Calculated properties

[a mean-field microkinetic model on optB88-vdW//rev-vdW-DF2 (worse than guessing on published processes)] thermal ALD of Ti5Si3 on Si/Ti-terminated Ti5Si3(0001) from Ti(CH3)2Cp2, then Si2Cl6, then H2, doses: 10 Pa for 2 s then 100 Pa for 10 s then 100 Pa for 10 s, with 5 s purges (remark: this model missed its lab check; the model has no sink for the precursor's carbon, so any that stays limits growth; some by-products' volatility is assumed; saturation is unsure, as dense layers rebuild the surface; no growth of Ti5Si3, with solid TiCl3 favoured; that may be false, as this functional puts deposition too far uphill): net Si GPC at 100 °C = 0.00 atoms/nm², net Ti GPC at 100 °C = 0.00 atoms/nm²